With DFT (r2SCAN), we obtain for IrCo2Ni (space group I4/mmm) (remark: doubtful: a missing or small moment may come from starting with too little spin, or none) a density of states within about 0.2 eV of the Fermi energy of 1.347 states/eV per atom and a mean magnitude of the group velocity on the Fermi surface of 2.885 10⁵ m/s.